Formula, Symmetry, Case, Theory, Remark, Result
orthorhombic Li2MnO2, Fdd2, -, r²SCAN, -, largest atomic moment 3.83 μB; magnetisation 0.00 T; lead of parallel spins over the best other order -145 meV per magnetic atom
orthorhombic CsKAlF5, Pmmm, -, r²SCAN, -, formation energy -3.52 eV/atom
orthorhombic lithium osmate, Pmma, -, r²SCAN, -, formation energy -1.43 eV/atom
tetragonal NbRhIr2, P4/mmm, -, r²SCAN, -, formation energy -0.65 eV/atom
monoclinic V2SBr4, C2/c, bands: pbesol, GGA-PBEsol, -, width W of the frontier d bands 1.14 eV; strongest hopping in the frontier d bands 0.182 eV; spread of the frontier d orbitals' levels 0.08 eV
tetragonal NdAc3Fe4O12, P42/mmc, -, r²SCAN+U, 4f moments left out, magnetic moment 0.00 μB/atom
Y3Os, Pnma, -, r²SCAN, -, volume 26.9 Å³/atom
monoclinic CaMgP2Se6, Pc, -, r²SCAN+rVV10, -, density 4.21 g/cm³; cohesive energy 3.58 eV/atom